[PET-OMat-S (machine-learned potential)] CSi7 (space group No. 38), -0.5% uniaxial strain along [010]: energy relative to the unstrained cell = 0.270 meV/atom, uniaxial stress, positive in tension = -0.824 GPa
[PBEsol] sodium lutetium sulfide (NaLuS2) (space group No. 166), +4.5% uniaxial strain along [1-100], other dimensions held: energy relative to the unstrained cell = 14.21 meV/atom, uniaxial stress, positive in tension = 4.756 GPa
[PBEsol] lanthanum copper oxysulfide (LaCuOS) (space group No. 129), -3% uniaxial strain along [110]: energy relative to the unstrained cell = 6.138 meV/atom, uniaxial stress, positive in tension = -4.019 GPa
[PBE+D3(BJ)] matlockite-type BaFI (space group P4/nmm), -2.25% uniaxial strain along [110], other dimensions held: energy relative to the unstrained cell = 3.326 meV/atom, uniaxial stress, positive in tension = -1.705 GPa
[PBE] zinc-blende aluminum antimonide, +4.5% biaxial strain in the (111) plane: energy relative to the unstrained cell = 38.69 meV/atom, mean in-plane stress, positive in tension = 4.188 GPa
[r²SCAN] Ga3AsSb2 (space group No. 44), +3.6% shear strain between [010] and [001]: energy relative to the unstrained cell = 5.126 meV/atom, shear stress = 1.707 GPa
[PET-MAD-S 1.6 (machine-learned potential)] GeSi2 (space group No. 164), +2.4% uniaxial strain along [1-100], other dimensions held: energy relative to the unstrained cell = 5.702 meV/atom, uniaxial stress, positive in tension = 3.565 GPa
[PBE+D3(BJ)] As2Se3 (space group C2/m), +4.5% biaxial strain in the (100) plane: energy relative to the unstrained cell = 25.91 meV/atom, mean in-plane stress, positive in tension = 3.707 GPa
[PBEsol] BiSbSeTe2, free-standing 2D crystal, +1% biaxial strain in its plane: energy relative to the unstrained cell = 1.311 meV/atom, mean in-plane stress, positive in tension = 0.785 N/m
[Stillinger-Weber (force field)] ordered Cd0.5Hg0.5S0.5Te0.5 (space group No. 156), +1.6% biaxial strain in the (0001) plane, other dimensions held: energy relative to the unstrained cell = 5.486 meV/atom, mean in-plane stress, positive in tension = 1.858 GPa
[r²SCAN] zinc-blende ZnSe (space group F-43m), +3% biaxial strain in the (001) plane: energy relative to the unstrained cell = 9.128 meV/atom, mean in-plane stress, positive in tension = 2.244 GPa
[r²SCAN] ordered Ga0.25In0.75Sb (space group No. 38), +2.4% uniaxial strain along [010]: energy relative to the unstrained cell = 3.851 meV/atom, uniaxial stress, positive in tension = 1.519 GPa
[r²SCAN] W2MoSi6 (space group No. 21), +2.4% biaxial strain in the (100) plane: energy relative to the unstrained cell = 24.24 meV/atom, mean in-plane stress, positive in tension = 11.56 GPa
[GFN1-xTB (tight binding)] Ga7As6Sb (space group No. 119), -0.8% biaxial strain in the (001) plane: energy relative to the unstrained cell = 0.795 meV/atom, mean in-plane stress, positive in tension = -0.659 GPa
[PET-MAD-S 1.6 (machine-learned potential)] RuOCl2, free-standing 2D crystal, -1% biaxial strain in its plane: energy relative to the unstrained cell = 3.358 meV/atom, mean in-plane stress, positive in tension = -1.709 N/m
[PET-OMat-S (machine-learned potential)] Ru2Ir5Co5 (space group No. 156), +3% biaxial strain in the (10-10) plane: energy relative to the unstrained cell = 32.01 meV/atom, mean in-plane stress, positive in tension = 12.42 GPa
[MS2] NbP (space group I41md), +2% biaxial strain in the (001) plane: energy relative to the unstrained cell = 14.31 meV/atom, mean in-plane stress, positive in tension = 7.489 GPa
[PET-OMat-S (machine-learned potential)] alumina (Al2O3) (space group No. 33), +2.4% biaxial strain in the (010) plane, other dimensions held: energy relative to the unstrained cell = 14.74 meV/atom, mean in-plane stress, positive in tension = 9.912 GPa
[PBEsol] TiSi3C4 (space group No. 156), +0.8% biaxial strain in the (0001) plane: energy relative to the unstrained cell = 2.105 meV/atom, mean in-plane stress, positive in tension = 3.817 GPa
[CHGNet 0.3.0+D3(BJ) (machine-learned potential)] MgSn5O6 (space group P4mm), +1.5% biaxial strain in the (001) plane, other dimensions held: energy relative to the unstrained cell = 2.607 meV/atom, mean in-plane stress, positive in tension = 1.482 GPa
[PBEsol] PbSnNF, free-standing 2D crystal, +1.2% biaxial strain in its plane: energy relative to the unstrained cell = 1.200 meV/atom, mean in-plane stress, positive in tension = 0.631 N/m
[PET-OMAD-S (machine-learned potential)] ordered PbSnS1.2Te0.8 (space group No. 8), +1.2% biaxial strain in the (100) plane: energy relative to the unstrained cell = 2.454 meV/atom, mean in-plane stress, positive in tension = 1.132 GPa
[PBE] YInGeSiO7 (space group No. 1), -1% biaxial strain in the (001) plane: energy relative to the unstrained cell = 1.771 meV/atom, mean in-plane stress, positive in tension = -1.931 GPa
[MACE-MPA-0 (machine-learned potential)] RuCo3Si8 (space group No. 65), -2.25% biaxial strain in the (001) plane: energy relative to the unstrained cell = 11.34 meV/atom, mean in-plane stress, positive in tension = -6.297 GPa
[MACE-MPA-0 (machine-learned potential)] Hf2Ti3N5 (space group R-3m), -1.5% uniaxial strain along [0001], other dimensions held: energy relative to the unstrained cell = 3.276 meV/atom, uniaxial stress, positive in tension = -6.790 GPa
[PET-OMAD-S (machine-learned potential)] ordered W0.75Mo0.25O3 (space group No. 107), -1.6% uniaxial strain along [110]: energy relative to the unstrained cell = 2.244 meV/atom, uniaxial stress, positive in tension = -3.155 GPa
[r²SCAN] Ti2Si3C5 (space group No. 160), +1.2% biaxial strain in the (0001) plane: energy relative to the unstrained cell = 4.340 meV/atom, mean in-plane stress, positive in tension = 5.091 GPa
[PET-OMAD-S (machine-learned potential)] ZrVW (space group No. 74), +1.2% biaxial strain in the (010) plane: energy relative to the unstrained cell = 2.914 meV/atom, mean in-plane stress, positive in tension = 2.109 GPa
[PBEsol] cubic strontium titanate (space group No. 221), +3% biaxial strain in the (001) plane: energy relative to the unstrained cell = 22.91 meV/atom, mean in-plane stress, positive in tension = 10.02 GPa
[PBEsol] ordered Sc0.5In0.5N (space group No. 166), -0.8% biaxial strain in the (0001) plane: energy relative to the unstrained cell = 2.136 meV/atom, mean in-plane stress, positive in tension = -3.647 GPa
[PET-OMat-S (machine-learned potential)] Hf6ZrN7 (space group No. 12), +2.4% biaxial strain in the (001) plane, other dimensions held: energy relative to the unstrained cell = 23.41 meV/atom, mean in-plane stress, positive in tension = 12.57 GPa
[MACE-MPA-0+D3(BJ) (machine-learned potential)] LaBiAl2O6 (space group No. 155), +3.38% shear strain between [1-100] and [0001] (remark: doubtful: the cells may differ in a second way, such as a distortion that only some of them made, so their differences needn't come from the stated change): energy relative to the unstrained cell = 0.744 meV/atom, shear stress = 2.549 GPa